DFT results

Compound, Symmetry, Case, Functional, Mean phonon thermal conductivity κph at 300 K and 50 nm grain size from the Boltzmann transport equation with a machine-learned interatomic potential [W m-1 K-1]
LiAg3Mn2O6, C2/m, "temperature: 300, grain: 50", "Boltzmann equation in PET-OMat, on a structure that the potential relaxed and DFT didn't", 8.04
Bi2Mg2Ca, P-3m1, "temperature: 300, grain: 50", "Boltzmann equation in PET-MAD, on a structure that the potential relaxed and DFT didn't", 1.88
NiFe3BaAs12, R-3, "temperature: 300, grain: 50", "Boltzmann equation in PET-MAD, on a structure that the potential relaxed and DFT didn't", 4.32
CuKO2, Cmcm, "temperature: 300, grain: 50", "Boltzmann equation in PET-MAD, on a structure that the potential relaxed and DFT didn't", 3.28